- marcasite FeTe$_2$ (space group Pnnm): WC (remark: without LO-TO splitting) top optical phonon 269 cm-1
- hexagonal SrCuSn (space group P6$_3$/mmc): PET-OMAD-S (machine-learned potential) (remark: without LO-TO splitting) top optical phonon 193 cm-1
- tetragonal Mn$_7$Ni (space group I4/mmm): MACE-MPA-0 (machine-learned potential) (remark: not the ground state; without LO-TO splitting) top optical phonon 230 cm-1
- orthorhombic Sc$_3$Ga$_2$Al$_3$P$_8$ (space group Cmm2): PET-OMAD-S (machine-learned potential) (remark: without LO-TO splitting) top optical phonon 435 cm-1
- β-USi2 (space group P6/mmm), +3% biaxial strain in the (10-10) plane, other dimensions held: DFT-PBEsol (remark: without LO-TO splitting) top optical phonon 440 cm-1
- monoclinic La$_5$Ge$_4$ (space group C2/m): DFT-PBEsol (remark: without LO-TO splitting) top optical phonon 184 cm-1
- monoclinic Fe$_2$Pd$_3$Ni$_3$ (space group Pm): PET-OMat-S (machine-learned potential) (remark: without LO-TO splitting) top optical phonon 274 cm-1
- tetragonal Lu$_3$Co$_2$Zn (space group P4/mmm): PET-OMat-S (machine-learned potential) (remark: without LO-TO splitting) top optical phonon 162 cm-1
- tetragonal LaCoIn$_6$ (space group P4/mmm): DFT-PBEsol (remark: without LO-TO splitting) top optical phonon 200 cm-1
- orthorhombic Ru$_2$CuAl$_6$ (space group Immm): MACE-MPA-0 (machine-learned potential) (remark: without LO-TO splitting) top optical phonon 339 cm-1
- ScAlN2 (space group R-3m): DFT-PBEsol (remark: without LO-TO splitting) top optical phonon 681 cm-1
- tetragonal Cd$_2$GeSiAs$_4$ (space group I-42m): PET-MAD-S 1.6 (machine-learned potential) (remark: without LO-TO splitting) top optical phonon 375 cm-1
- rhombohedral Rb$_3$K$_2$LiBi$_2$ (space group R-3m): DFT-PBEsol (remark: without LO-TO splitting) top optical phonon 422 cm-1
- cubic Ag$_4$InBi (space group F-43m): DFT-PBEsol (remark: without LO-TO splitting) top optical phonon 230 cm-1
- tetragonal HgBe$_4$S$_5$ (space group I-4): SevenNet-0 (machine-learned potential) (remark: without LO-TO splitting) top optical phonon 540 cm-1
- monoclinic Sn (space group C2/m): DFT-r2SCAN (remark: without LO-TO splitting) top optical phonon 201 cm-1; vs measured: Sn (β-Sn, I41/amd): highest zone-centre phonon 132.5 cm⁻¹ (Γ5 mode, neutron scattering)